tetragonal ordered Sc0.75Ga0.25N in P4/mmm / HSEsol / computed smallest direct gap 1.233 eV
tetragonal FeRbF4 in P4/mmm, +3% biaxial strain in the (001) plane / PBEsol+U / net moment 0.00 μB per atom
tetragonal Al2YLaO6 in P4/mmm / DFT (PBE) / mean electron mass 0.52 electron masses
tetragonal Ga2BaLi2 in I4/mmm / PET-OMAD-S (machine-learned potential) / bulk modulus 27 GPa
TiIrPd2Si4 in Pm, +2% biaxial strain in the (001) plane / DFT (r2SCAN) / density of states within about 0.2 eV of the Fermi level 0.272 states/eV per atom
Bi4O3Te3, sheet / PET-OMat-S+D3(BJ) (machine-learned potential) (remark: without LO-TO splitting) / top optical phonon 383 cm⁻¹
spinel Ge3N4 / TPSS (remark: doubtful: it includes the strain energy of another functional's geometry) / energy relative to the P31c structure 14.90 meV/atom
orthorhombic Zr2MnO5 in Cmcm / PBE+U / largest spin moment on one atom 4.620 μB
trigonal W3VCN3 in P3m1 / DFT (r2SCAN) / density of states within about 0.2 eV of the Fermi level 0.427 states/eV per atom
TaTi2VO8 in Pmmm, on the lattice of TaTi2NbO8 / DFT (PBEsol) / computed band gap 0.00 eV
tetragonal TaLuO4 in P-4m2, at 20 GPa / WC / computed band gap 1.82 eV
cubic ordered In0.75Ga0.25As in P-43m / DFT (PBE) / lattice constant a 6.082 Å / density 5.270 g/cm³ / mean distance to the nearest neighbour 2.581 Å